We ran DFT-PBEsol on CaZn3S4 [Amm2] and found that its V/N is 21.7 A^3/atom. When ZrNiSi [P63mc] is calculated with hybrid DFT (HSE06), the V/N is 15.1 A^3/atom. We ran vdW-DF3-opt1 on AuRhIn2 [P4/mmm] and found that its V/N is 17.9 A^3/atom. When BeZn3Te3S [Cm] is calculated with DFT (r2SCAN), the V/N is 24.5 A^3/atom.